{"compound": "otherwise H-covered Si(110)", "system": "reaction Si2H5* → SiH* + SiH4(g) (elimination from an adsorbed fragment; the group's SiH3 leaves with one of its own H atoms) at two bonded surface atoms (Si-Si2H5 and Si-H), 1.25 nm² cell", "method": "rev-vdW-DF2//r²SCAN+rVV10", "remark": "not checked against measurements; no saddle was found", "barrier height [eV]": 1.92}
{"compound": "model SiOCH: methylated a-SiO2, 2.8 Si-CH3 nm⁻², 1.4 OH nm⁻²", "system": "reaction C8H18O3P* + H2 → OctPO3H2 + H* at a full inhibitor layer of octylphosphonic acid (bound by OctPO3H2 + OH* → PC8H18O3* + H2O; 0.7 per nm²), 1.45 nm² of surface per supercell", "method": "HSE06-D3(BJ)//r²SCAN+rVV10", "remark": "r2SCAN+rVV10 missed its lab check on layers' densities and losses; crowded by its periodic images; one patch of a glass that a learned potential made; the slab may have a lower form", "transition-state energy relative to the adsorbed state [eV]": 1.50, "TS energy relative to separated reactants [eV]": 1.34}
{"compound": "Cl-covered Si(001)-2×1", "system": "reaction SiH3(g) + Cl* → SiH3Cl(g) (abstraction by a radical) at a surface Ge atom next to Ge, slab model with a 2.36 nm² lateral cell", "method": "rev-vdW-DF2//r²SCAN+rVV10", "remark": "r2SCAN+rVV10 missed its lab check on barriers; a barrierless path may exist", "forward reaction barrier from the adsorbed state [eV]": -0.02, "transition state energy with respect to the isolated reactants [eV]": -0.22, "reverse activation barrier measured from the adsorbed final state [eV]": 1.10, "ΔE‡_overall, largest rise from any state to a subsequent one, desorption step included [eV]": 0.26}